First-principles data

[BEEF-vdW] Li2BaMg2Si2 (space group R-3m), Ga substituting for Li, 1 in 14: near-Fermi-level density of states (DOS, window half-width ≈ 0.4 eV) = 0.161 states/eV per atom